Calculated properties

| compound | space group | system | theory | remark | result |
|---|---|---|---|---|---|
| tetragonal ordered Hf0.5Zr0.5C | P4/mmm | - | PW91 | doubtful: it includes the strain energy of another functional's geometry | ΔEf -1.0 eV per atom |
| BeZnO2 | I-42d | (110) surface, 9.0 Å film | SCAN | - | CBM depth below vacuum 3.4 eV |
| trigonal S2 Se4 Sn3 | P3m1 | Bi-for-Se substitution (Bi_Se) (site 3 of 4), with 25% bismuth | PBE+D3(BJ) | - | length of lattice vector a 3.763 angstrom; cell parameter along the c axis 18.46 angstrom; avg. dopant–NN distance (3 neighbors) 3.034 angstrom; change in average atomic volume 2.924 % |
| trigonal C2 N1 Ta6 | P312 | neutral missing C atom (V_C) (site 2 of 2), 27-site supercell, all Δμ = 0 relative to the elemental phases | SCAN | doubtful: it includes the strain energy of another functional's geometry | E_form 2.4 eV |